[RPBE] a single Ag adatom on Ir(111), unreacted with the surface (remark: the same calculation in r2SCAN+rVV10 missed its lab check): adsorption energy relative to the isolated gas-phase atom (positive = exothermic) = 2.04 eV
[HSE06 on r²SCAN geometries] amorphous mixed oxide of indium, gallium and zinc in the atomic proportions 2:1:1, In atom (bonded to 6 O; 3.58 Å from the defect) at interstitial H (charge -1; as H on metal; nearest metals Zn at 1.5 Å, Ga at 2.1 Å, In at 2.6 Å, In at 3.2 Å and Ga at 3.5 Å) (remark: such values missed their lab check, which had only other elements; a learned potential made the glass; usually not the lowest form at this charge; the sign means little, as η is near 1): nuclear quadrupole interaction constant C_Q(¹¹⁵In) = 221 MHz
[transition-state theory on HSE06-D3(BJ)//r²SCAN+rVV10] bare germanium (001) wafer surface, 2×1 reconstructed, reaction PH3(g) → PH2* + H* (dissociative adsorption; PH2 goes to the Ge atom and H to the P atom) at the two atoms of one dimer (bare Ge and bare P), cell cross-section 2.56 nm² parallel to the surface (remark: r2SCAN+rVV10 missed its lab check on barriers; its electronic state is in doubt): base-10 logarithm of the per-site rate (s⁻¹, per free site) of barrier crossing from the gas at 1 Torr and 300 °C = 2.9, base-10 logarithm of the per-site rate (s⁻¹, per free site) of barrier crossing from the gas at 1 Torr and 400 °C = 2.8, base-10 logarithm of the per-site rate (s⁻¹, per free site) of barrier crossing from the gas at 1 Torr and 500 °C = 2.8
[r²SCAN + T-matrix and Boltzmann transport] 2H-aluminium nitride, tin incorporated on the aluminum sublattice (Sn_Al), 1×10²⁰ cm⁻³ of defects in the +1 charge state, neglecting phonon-carrier scattering (remark: this method missed its lab check on dopants that give free carriers; the defect's scattering is probably a little low): average inverse phonon lifetime due to defects at 2 THz = 2.3 ns⁻¹, average inverse phonon lifetime due to defects at 3 THz = 27 ns⁻¹, average inverse phonon lifetime due to defects at 4 THz = 340 ns⁻¹, average inverse phonon lifetime due to defects at 6 THz = 110 ns⁻¹, average inverse phonon lifetime due to defects at 8 THz = 73 ns⁻¹, average inverse phonon lifetime due to defects at 12 THz = 68 ns⁻¹
[hybrid DFT (HSE06)] amorphous SiO2 film on amorphous InGaZnO4, O atom (bonded to 2 Si at 1.62 to 1.63 Å with an angle of 132°; 5.6 Å into the amorphous SiO2 from the interface) in a stack (remark: one small model of the interface): IAO atomic charge of oxygen in the electronic ground state = -0.91 e
[r²SCAN-D4//PBE0-D3(BJ)] gas-phase reaction SiMe(NMe2)3 + NH3 → Si(NH2)(NMe2)3 + CH4 (remark: not checked against measurements; the barrier from the reactants' complex may be much higher): one-step enthalpic barrier at 298 K, measured from the isolated reactants = 216.2 kJ/mol
[DFT (PBEsol)] CuAu-I ordered InGaAs2 (space group P-4m2), nickel at an interstitial site (Ni_i), alloy with ordered site occupancies, in the most stable geometry found along its diffusion pathway (remark: a rival form or path lies close; not checked against measurements): lowest principal value of the force dipole tensor at defect charge q = 0 (positive when it dilates the crystal) = 0.1 eV, intermediate principal elastic dipole component, charge 0 (sign convention: positive = expansive) = 2.7 eV, largest eigenvalue of the defect force-dipole tensor at charge 0 (positive when the defect expands the lattice) = 5.2 eV
[DFT (r2SCAN)] +2 charge state of a peroxide created by self-trapping of holes in a-Ga-Zn-O (Ga-to-Zn ratio of 2 to 1), charge +2, as a peroxide ion, with O bonded to Ga at 2.00 Å, Zn at 2.21 Å, Zn at 2.23 Å, and O bonded to Zn at 2.04 Å, Ga at 2.05 Å, Zn at 2.34 Å (remark: a learned potential made the glass; the holes would rather be in the valence band): O–O bond length = 1.495 Å, harmonic frequency of the defect's highest localized mode with the host clamped = 810 1/cm, average Bader charge of those O atoms = -0.70 e
[rev-vdW-DF2] adsorbate-free Au(111) surface, ordered monolayer of the thiol C12H10S (R-SH → RS* + ½ H2, R = biphenyl-4-yl), 3.92 × 10¹⁴ molecules/cm², 2 per cell (remark: without the metal adatoms that real thiolates bind; without the herringbone reconstruction): average number of bonds anchoring the adsorbate to the surface = 2 per molecule, average distance from the adsorbate's S to the surface Au atoms it is bonded to = 2.49 Å
[r²SCAN ΔSCF on r²SCAN+rVV10 geometries] clean (100) surface of TiN, surface Ti atom (bonded to 5 N, and to Si of the adsorbate; level with the adsorbate-free surface's top heavy atom) beside reacted SiH2Cl2 (split into ClH2Si (on Ti) and Cl (on Ti)), coverage = 0.86/nm2 (remark: its lab check passed, but had no case like this; its calibration, in a metal, may not carry over; other products may be lower): Ti 2p3/2 core-level binding energy (CLBE, Fermi-level reference, aligned to one measured peak) = 454.81 eV
[LAK on r²SCAN geometries] low-density amorphous InGaZnO4 (5.24 g/cm³), O atom (bonded to 2 In, 1 Ga and 1 Zn; 3.09 Å from the defect) at an O vacancy holding one H (charge -1; as H on metal; the missing O was bonded to 2 In and 1 Ga; nearest metals In at 1.6 Å, In at 2.0 Å, In at 2.9 Å, In at 3.5 Å and Ga at 3.5 Å) (remark: such values missed their lab check; a learned potential made the glass; metals trap two of the electrons, and in HSE06 such forms are almost never as stable as charge +1): C_Q (e²qQ/h) of ¹⁷O = 1.75 MHz
[r²SCAN+rVV10] hydroxylated α-quartz SiO2(0001) with 9.7 geminal silanols per nm², etch step (*O)2SiF2 + HF(g) → (*O)SiF3 + *OH (HF breaking the Si-O back bond, with a neighbouring group of the surface as the proton's relay), simulation cell with a 1.44 nm² cross-section parallel to the surface (remark: the saddle covers only a later part of the step): lower bound on the imaginary-mode wavenumber of the transition state = 212 1/cm
[LAK on r²SCAN geometries] amorphous mixed oxide of indium, gallium and zinc in the atomic proportions 10:1:1, O atom (bonded to 3 In at 2.00 to 2.15 Å), defect-free, melt-quenched sample 1 (remark: such values missed their lab check; a learned potential made the glass): C_Q (e²qQ/h) of ¹⁷O = 4.50 MHz
[HSE06+D3(BJ)//r²SCAN+rVV10] 2-atom W cluster adsorbed on H-passivated Ge(100)-2×1, one H bonded to every dimer atom, most stable structure found, including reactions with the surface (remark: the same calculation in r2SCAN+rVV10 missed its lab check; it reacts with the surface, and a lower structure may well be missing): binding energy per atom relative to isolated adatoms (positive = bound) = 1.41 eV, E_bind per atom, free-atom reference (positive = stable) = 5.52 eV
[PW6B95-D3(BJ)//ωB97X-D3(BJ)] metathesis reaction Ga(C2H5)3 + Si2H6 → GaH(C2H5)2 + CH3CH2SiH2SiH3 in the gas phase (remark: not checked against measurements): enthalpy barrier at 298 K with respect to the free reactants on the singlet potential energy surface = 89.1 kJ/mol
[r²SCAN-D4/SMD//B3LYP-D4] the aqueous cleavage of the Sn-O bond of Sn(OH)2F-OSn(OH)3 (a cluster model of SnO2) by HF, 3 further explicit waters, etchant at 1 mol/L, a path on which the metal first binds the new group (remark: this method missed its lab check; includes the metal's uptake of water; the metal may hold too few waters; forms with a further bridge, which can be much lower, were left out): ΔG(separated reactants → reactant complex) at 25 °C = -95.7 kJ/mol, relative Gibbs free energy of TS1 (Sn-F bond forming and 2 H transfers, 25 °C, separated reactants set to zero) = -76.1 kJ/mol, Gibbs free energy change from the separated reactants to the bond-intact intermediate bearing a new non-water ligand on the metal center at 25 °C = -122.4 kJ/mol, ΔG(separated reactants → product complex) at 25 °C = -113.9 kJ/mol